compound & space group & experiment & functional & formation enthalpy [eV atom⁻¹] \\
\hline
BiHgO3 & R3 & - & r²SCAN+rVV10 & -0.8 \\
Cd2SnGeP4 & I-4 & - & DFT (r2SCAN) & -0.2 \\
Ti$_{3}$O$_{4}$ & I4/mmm & - & DFT (PBEsol) & -2.9 \\
FeCo$_{3}$Ga$_{2}$ & P4/mmm & - & DFT (r2SCAN) & -0.2 \\
AgZnGaSe$_{3}$ & I$\bar{4}$2d & - & r²SCAN+rVV10 & -0.6 \\
franklinite (ZnFe$_{2}$O$_{4}$) & - & formation enthalpy -1171 kJ/mol (cubic) & r²SCAN+rVV10 & -1.7 \\
NiIn15Sb8P8 & C2 & - & r²SCAN+rVV10 & -0.2 \\
Mg3CdS4 & P-43m & - & DFT (r2SCAN) & -1.4 \\
GaSbTe$_{2}$ & R3m & - & r²SCAN+rVV10 & -0.1 \\
RbZnScSe$_{3}$ & Cmcm & - & DFT (r2SCAN) & -1.5 \\
LaCr8Ti7F48 & R-3 & - & r²SCAN+U & -3.4 \\
LuAsSe & Pnma & - & r²SCAN+rVV10 & -1.6 \\